Calculated properties

Formula & Space group & Theory & Volume [Å³/atom] \\
\hline
ordered GaTe$_{0.125}$Se$_{0.875}$ & #156 & r2SCAN+D3(BJ) & 25 \\